Simulation summary

According to r²SCAN, Cd7Ag5K in Imm2, No. 44 has a volume of 21.2 Å³ per atom.